Computed values

Compound	Space group	Case	Functional	Remark	Result
Zr3MoRu2Si3(010) surface	Amm2, no. 38	thickness t = 5.9 Å	r2SCAN	-	density of states within about 0.2 eV of the Fermi energy 0.824 states/eV per atom
Ti2MoMn3(110) surface	P4/mmm, no. 123	thickness t = 8.3 Å	PBEsol	-	density of states within about 0.2 eV of the Fermi energy 0.998 states/eV per atom; spin polarization P close to the Fermi level -22.69 %; largest local spin magnetic moment μ_spin 1.869 μB
MgSc5Se6	C2/m	(010) surface, 11.5 Å film	PBEsol	-	density of states within about 0.2 eV of the Fermi energy 0.582 states/eV per atom
Ti5V3C2N2(010) surface	Cm, no. 8	thickness t = 6.8 Å	PBEsol	-	density of states within about 0.2 eV of the Fermi energy 0.786 states/eV per atom; spin polarization P close to the Fermi level 5.60 %
Ba5ZnIn2	-	thin film exposing the (010) face, thickness ≈ 7 Å, indices referred to the ordered cell	optB88-vdW	-	density of states within about 0.2 eV of the Fermi energy 0.817 states/eV per atom
Nb8V2Mo	C2/m	(110) surface, 8.7 Å film	r2SCAN	-	density of states within about 0.2 eV of the Fermi energy 1.173 states/eV per atom
Ag2Cu7Al3	Imm2	(010) surface, 16.6 Å film	PBEsol	-	density of states within about 0.2 eV of the Fermi energy 0.283 states/eV per atom
SrCoZnP	P4/nmm, no. 129	-	PBEsol	-	density of states within about 0.2 eV of the Fermi energy 0.616 states/eV per atom; spin polarization P close to the Fermi level 20.20 %; largest local spin magnetic moment μ_spin 0.281 μB
Mg2Rh6C(111) surface	Fm-3m, no. 225	thickness t = 9.0 Å	HSE06	-	density of states within about 0.2 eV of the Fermi energy 0.449 states/eV per atom
Mo2CrRuN4(11-20) surface	P3m1, no. 156	thickness t = 5.6 Å	r²SCAN+rVV10	-	density of states within about 0.2 eV of the Fermi energy 0.551 states/eV per atom
PdSbF6	Fm-3m	(001) surface, 4.2 Å film	HSE06	doubtful: the cells may be in different spin or electronic states, so their differences needn't come from the stated change	density of states within about 0.2 eV of the Fermi energy 0.350 states/eV per atom
CaScTaIr2(100) surface	I-4m2, no. 119	thickness t = 8.7 Å	LDA	-	density of states within about 0.2 eV of the Fermi energy 0.875 states/eV per atom
Ti2Te3(010) surface	C2/m, no. 12	thickness t = 5.6 Å	r²SCAN+SOC	-	density of states within about 0.2 eV of the Fermi energy 0.561 states/eV per atom
Hf2Sn	-	(001) film, about 14 Å thick	WC	-	density of states within about 0.2 eV of the Fermi energy 1.192 states/eV per atom
Ti2PBi(11-20) surface	P6_3/mmc, no. 194	thickness t = 3.6 Å	HSE06	-	density of states within about 0.2 eV of the Fermi energy 0.414 states/eV per atom
Y3PtIn3Sn2	-	thin film exposing the (10-10) face, thickness ≈ 13 Å, indices referred to the ordered cell	PBEsol	-	density of states within about 0.2 eV of the Fermi energy 0.380 states/eV per atom
Ni6SnTeSe(100) surface	I4mm, no. 107	thickness t = 3.7 Å	LDA	-	density of states within about 0.2 eV of the Fermi energy 1.184 states/eV per atom
ordered W0.5Mo0.5Ge(11-20) surface	P-6m2, no. 187	thickness t = 6.3 Å	r2SCAN	-	density of states within about 0.2 eV of the Fermi energy 0.584 states/eV per atom
Zr2MoRh	Fm-3m	(110) surface, 6.9 Å film	PBEsol	-	density of states within about 0.2 eV of the Fermi energy 1.190 states/eV per atom
IrNi3B2(001) surface	C2/m, no. 12	thickness t = 12.0 Å	HSE06	-	density of states within about 0.2 eV of the Fermi energy 0.349 states/eV per atom
Zr2ZnC	-	thin film exposing the (001) face, thickness: approx. 9 Å, indexing: ordered cell, substitution: Hg for outermost Zn	SG4	-	density of states within about 0.2 eV of the Fermi energy 0.577 states/eV per atom
YRhIn	P-62m, no. 189	-	vdW-DF3-opt1	-	density of states within about 0.2 eV of the Fermi energy 0.673 states/eV per atom
Cr4Ru	-	thin film exposing the (100) face, thickness ≈ 10 Å, indexed as {210} in the underlying cubic cell, Mn substituted for the outermost Cr	r2SCAN	doubtful	density of states within about 0.2 eV of the Fermi energy 0.579 states/eV per atom; spin polarization P close to the Fermi level 12.72 %; largest local spin magnetic moment μ_spin 4.066 μB
KNaCd2Sb2	P-3m1, no. 164	-	LDA	-	density of states within about 0.2 eV of the Fermi energy 0.052 states/eV per atom